When the reaction GeH4(g) + NH2* → NH(GeH3)* + H2(g) (exchange with a surface group; the two bonds swap partners) at a surface Al atom on AlN(0001) with co-adsorbed H on surrounding sites (three out of four top-layer atoms carry H, as does an Al next to the site, 1.00 nm² simulation cell) is calculated with r2SCAN+rVV10 (remark: the surface rearranged as it relaxed), the length of the new Ge-N bond in the product is 1.92 Å.